DFT results

## CrRbSbCl6 [C2]
r²SCAN+U+rVV10 results
calculated VBM–CBM gap: 1.79 eV

## Ti3CuLa2Ca2O12 [P4/mmm]
r²SCAN shifted to the HSE06 gap results
n(0): 2.17
electronic contribution to the dielectric constant: 4.69
n at 589 nm: 2.26
long-wavelength Δn: 0.081
589 nm birefringence: 0.150
threshold energy for direct absorption of 1 per micrometer: 2.96 eV

## Ag2RhCa8 [C2/m]
r2SCAN meta-GGA results
ε_2 at 0.5 eV excluding the intraband (Drude) term: 64
ε_2 at 0.75 eV excluding the intraband (Drude) term: 38
ε_2 at 1 eV excluding the intraband (Drude) term: 26
ε_2 at 1.25 eV excluding the intraband (Drude) term: 17
ε_2 at 1.5 eV excluding the intraband (Drude) term: 12
ε_2 at 2 eV excluding the intraband (Drude) term: 6.5

## CoHf3B7 [Cmcm]
r2SCAN meta-GGA results
real permittivity ε′ at 633 nm: 4.8
ε″(633 nm): 19

## Ni2La3Si2N3 [I4/mmm]
r2SCAN meta-GGA results
ε_2 at 3 eV excluding the intraband (Drude) term: 7.5
ε_2 at 5 eV excluding the intraband (Drude) term: 5.8

## VTl2HCl6 [P2_1/c]
r²SCAN+U+rVV10 results
shortest H–Cl bond length: 1.55 angstrom
shortest V–Cl bond length: 2.36 angstrom
shortest Tl–Cl bond length: 3.09 angstrom

## In2AgMg6 [P-62m]
r2SCAN meta-GGA results
volume: 21.6 Å^3/atom

## AuPuO5 [P-1]
r2SCAN meta-GGA results
unsigned on-site spin magnetic moment (Pu, w/ SOC): 1.11 μB

## InPtMgSc [F-43m]
r2SCAN meta-GGA results
modulus of elasticity in shear: 30.0 GPa
Young's modulus: 81.7 GPa
Poisson's ratio ν: 0.36
ρ: 8.39 g cm⁻³
bulk modulus: 99.1 GPa
elastic anisotropy (universal index): 4.1

## GaSi64 [P-43m]
r2SCAN meta-GGA results
formation energy per atom: 0.05 eV/atom

## Na6Si2S7 [C2/c]
r2SCAN meta-GGA results
calculated smallest direct band-gap energy E_g,dir: 3.83 eV

## SrP2 [P21/c]
r2SCAN meta-GGA results
B_0: 42 GPa

## Pu2TlCs3Cl9 [C2/m]
r²SCAN+rVV10 results
shortest Pu–Cl bond length: 2.71 angstrom
shortest Tl–Cl bond length: 2.97 angstrom
shortest Cs–Cl bond length: 3.44 angstrom

## Sr2Ag5In5 [Pmmm]
r2SCAN meta-GGA results
nearest-neighbour Ag–Ag distance: 2.87 angstrom
shortest Ag–In bond length: 2.88 angstrom
shortest Sr–Ag bond length: 3.43 angstrom

## CoV(PO4)2 [P21/m]
r²SCAN+U results
elastic tensor component C46: -4.3 GPa

## W2CuLaO8 [P-1]
HSE06 hybrid DFT results
calculated VBM–CBM gap: 2.66 eV